Calculated properties

CdI2-type hafnium disulfide, +2.4% shear strain between [1-100] and [11-20]; r2SCAN+rVV10; theoretical smallest direct gap 2.165 eV
ordered Ta0.5Nb0.5Ni in P4/mmm; DFT (PBEsol); bulk modulus 217 GPa
K2CdCl2Br2 in I4/mmm, on the lattice of Rb2CdCl2Br2; DFT (PBEsol); lowest optical phonon at the zone centre (negative if imaginary) 26.79 cm⁻¹; mean electronic relative permittivity 3.017; long-wavelength refractive index (mean over directions) 1.737; birefringence (extraordinary less ordinary index) 0.001
ScAg2Zn in Fm-3m; optB88-vdW; bulk modulus 101 GPa
ordered Ga0.2Al0.8As0.6P0.4 in R3m; r2SCAN meta-GGA (remark: without LO-TO splitting); highest zone-center phonon 456 cm⁻¹
NiCu2Sn2 in P-6m2; PET-OMat-S (machine-learned potential); formation energy -0.11 eV per atom
SrLa2Te2F4 in I4/mmm; optPBE-vdW; elastic constant C13 47.18 GPa; elastic constant C33 87.17 GPa; elastic constant C44 37.88 GPa; Poisson's ratio (Hill average) 0.271; longitudinal speed of sound in a polycrystal 4.380 km/s; transverse speed of sound in a polycrystal 2.455 km/s
ordered Ta0.75Nb0.25W in Cmmm; DFT (PBEsol); volume 16.5 Å³ per atom
Rb2PdCl4 (rubidium tetrachloropalladate) in P4/mmm, on the lattice of K2PdCl4; DFT (PBEsol); mean distance to the nearest neighbour 2.552 Å; mean distance from the Rb site to its 8 nearest neighbours 3.194 Å
La3ScSe4O4 in C2; MACE-MPA-0 (machine-learned potential); shear modulus (Hill average) 30.81 GPa; Young's modulus (Hill average) 82.06 GPa; highest zone-centre vibration of the computed cell 478.5 cm⁻¹; Poisson's ratio (Hill average) 0.332; longitudinal speed of sound in a polycrystal 4.550 km/s; transverse speed of sound in a polycrystal 2.283 km/s
Cs2GaCl5 in I4mm; r2SCAN+D4 (remark: doubtful); hole mass (harmonic mean over directions) 2.721 m_e
ordered CdTe0.5Se0.5 in P-4m2; PET-OMAD-S (machine-learned potential); bulk modulus 45 GPa
TiO (titanium monoxide) in P-62m; DFT-LDA; density of states within about 0.2 eV of the Fermi level 0.177 states/eV per atom
CaCuGa6 in P4/mmm; MS1; density of states within about 0.2 eV of the Fermi level 0.198 states/eV per atom
In2Ga4NP4As in P1, -1% biaxial strain in the (100) plane; DFT (PBEsol); energy relative to the unstrained cell 1.906 meV/atom; mean in-plane stress, positive in tension -1.516 GPa
Mn5Ru in Cmmm; r2SCAN meta-GGA (remark: doubtful: it relaxed to a cell whose proportions differ from the given one's by over 8%); longitudinal speed of sound in a polycrystal 5.109 km/s; transverse speed of sound in a polycrystal 3.060 km/s; elastic Debye temperature 423.0 K
ordered InSbTe2.5Se0.5 in Pm; rVV10; density 6.129 g/cm³; mean distance to the nearest neighbour 2.970 Å; lattice constant a 7.483 Å; lattice constant b 4.340 Å; lattice constant c 10.25 Å; β of the conventional cell 104.5 °
Ba2VO4 in I4/mmm; HSE03; lowest optical phonon at the zone centre (negative if imaginary) -102.8 cm⁻¹
Ba4AsBrCl4 in Cm; HSE06 hybrid DFT; formation energy -2.37 eV per atom
KAgH2F4 in I422; DFT (PBEsol); formation energy -1.78 eV per atom
CsAuCaTe2 in Cmme; vdW-DF3-opt2; theoretical band gap 1.56 eV
Ba2ZnF6 in P-3m1, +1.5% uniaxial strain along [0001]; SevenNet-0 (machine-learned potential); energy relative to the unstrained cell 0.721 meV/atom; uniaxial stress, positive in tension 1.010 GPa
Mg2TaN3 in C2/c; M11-L; hole mass (harmonic mean over directions) 0.671 m_e
ordered Sr0.5Ca1.5Ag3Ge in R3m; N12 (remark: doubtful: it relaxed to a cell whose proportions differ from the given one's by over 8%); volume 21.7 Å³ per atom